When amorphous La₂O₃ with one added Ag atom (charge 0, mean over cells) is calculated with DFT-r2SCAN (remark: not checked against measurements; a learned potential made the glass; the glass settles at the lowest site, which raises the barrier; charge or spin leaves the guest in some cells), the energy barrier to migrate 10 Å from the most stable site is 2.12 eV.
When the reaction SiHCl3* → SiHCl2* + Cl* on Si-terminated Mo3Si(110) precovered with 5.9 I per nm² (1.35 nm² cell) is calculated with RPBE//rev-vdW-DF2 (remark: the layer rearranges into a higher form than its reference, and a lower one may exist; only an estimate, as no saddle converged; the reactant is unbound in this method, so this means little), the activation barrier relative to the adsorbed reactant is 3.29 eV.